When NaScTe2 [#166] is calculated with HSE06, the theoretical smallest direct gap is 2.174 eV.
We ran OFR2 on ScVO3 [#161] and found that its net magnetic moment is 0.40 μB per atom.
When Pt2NiSi6 [#164] is calculated with HSE06, the theoretical band gap is 0.00 eV.
We ran r2SCAN+SOC on TiVGe [#129] and found that its density of states within about 0.2 eV of the Fermi level is 0.527 states/eV per atom.
When BaAlAuGa2 [#44] is calculated with PBEsol, the lowest optical phonon at the zone centre (negative if imaginary) is 72.14 cm⁻¹, the electron-phonon coupling constant λ is 0.473 and the electrons' mean free path at 300 K is 7.263 nm.
We ran r²SCAN on K2TlAsCl6 [#146] (+0.8% biaxial strain in the (11-20) plane) and found that its energy relative to the unstrained cell is 0.242 meV/atom and its mean in-plane stress, positive in tension is 0.153 GPa.
When VAg [#129] is calculated with HISS, the lowest optical phonon at the zone centre (negative if imaginary) is -67.14 cm⁻¹.
When AgCuSn [#187] is calculated with PBEsol, the formation energy is 0.14 eV per atom.